rhombohedral La4O (R-3m, #166), Y substitutional on La (12-fold site), sublattice concentration 1/28 by PBEsol -> cell parameter a 7.199 Å, cell parameter along the c axis 8.846 Å, average distance from the impurity site to the 12 nearest atoms 3.605 Å, relative change in volume per atom -0.047 %
orthorhombic Cu6In2SnSb (Pmm2, #25) by r2SCAN -> cell parameter a 4.342 Å, b-axis lattice constant 5.245 Å, cell parameter along the c axis 7.517 Å, ρ 8.258 g/cm³, nearest-neighbor distance averaged over all atoms 2.550 Å, average bond length from Cu to its 11 closest atoms 2.767 Å
monoclinic BaMgSiS4 (P2_1/m, #11) by HSE06 -> cell parameter a 6.091 Å, b-axis lattice constant 6.828 Å, cell parameter along the c axis 8.351 Å
trigonal ZrSn3S8 (P3m1, #156), Pb substitutional on Sn (site 3 of 3), x_Pb = 16.7% by HSE06+D3 -> cell parameter a 3.667 Å, cell parameter along the c axis 24.37 Å, average distance from the impurity site to the 6 nearest atoms 2.624 Å, relative change in volume per atom 0.752 %
Ag8Hg4Ge4PS15 (Cm) by r2SCAN -> cell parameter a 24.65 Å, b-axis lattice constant 7.926 Å, cell parameter along the c axis 7.993 Å
tetragonal CaPtAl (P4/nmm, #129) by r2SCAN -> cell parameter a 4.233 Å, cell parameter along the c axis 7.037 Å, ρ 6.906 g/cm³, nearest-neighbor distance averaged over all atoms 2.744 Å, minimum nearest-neighbour distance 2.526 Å
monoclinic La3BiO3 (C2/m, #12), Hf substitutional on La (site 1 of 3), sublattice concentration 1/18 by r2SCAN -> cell parameter a 13.88 Å, b-axis lattice constant 4.149 Å, cell parameter along the c axis 12.32 Å, average distance from the impurity site to the 4 nearest atoms 2.067 Å, relative change in volume per atom -1.571 %
TiPt12Sn3 (P4/mmm), Zn substituting for Sn (site 1 of 2), 1 in 6 by r2SCAN -> cell parameter a 3.981 Å, cell parameter along the c axis 15.95 Å, average distance from the impurity site to the 12 nearest atoms 2.796 Å, relative change in volume per atom -1.238 %
monoclinic GaAl5N5P (Cm, #8), C substitutional on N (site 2 of 5), sublattice concentration 1/15 by r2SCAN -> cell parameter a 11.97 Å, b-axis lattice constant 3.184 Å, cell parameter along the c axis 7.787 Å, average distance from the impurity site to the 4 nearest atoms 1.923 Å, relative change in volume per atom 0.215 %
monoclinic MnS2 (Pm, #6) by rVV10 -> cell parameter a 5.651 Å, b-axis lattice constant 3.329 Å, cell parameter along the c axis 11.39 Å
triclinic ordered Sb2SSe0.5Te1.5 (P1, #1), Cl substitutional on Se, sublattice concentration 1/4 by rVV10 -> cell parameter a 4.238 Å, b-axis lattice constant 7.348 Å, cell parameter along the c axis 10.10 Å, average distance from the impurity site to the 6 nearest atoms 3.239 Å, relative change in volume per atom 1.492 %
triclinic Sr2MgMoO6 (P-1, #2), H substitutional on O (site 1 of 3), sublattice concentration 1/24 by PBEsol -> cell parameter a 5.535 Å, b-axis lattice constant 5.533 Å, cell parameter along the c axis 5.577 Å, average distance from the impurity site to the 2 nearest atoms 2.045 Å, relative change in volume per atom 0.059 %